Computed values

## amorphous-phase InGaZnO4, O atom (bonded to 2 In and 1 Ga; to 3 In and 1 Ga without the defect; 2.89 Å from the defect) at an O vacancy holding one H (charge -1; as H on metal; the missing O was bonded to 1 In, 2 Ga and 1 Zn; nearest metals Ga at 2.0 Å, Zn at 2.0 Å, Ga at 2.2 Å, In at 2.4 Å and Zn at 3.3 Å)
HSE06 on r2SCAN geometries results
remark: such values missed their lab check; a learned potential made the glass; it may ionize in a larger cell; metals trap two of the electrons, and in HSE06 such forms are almost never as stable as charge +1
¹⁷O quadrupolar coupling constant C_Q: -5.08 MHz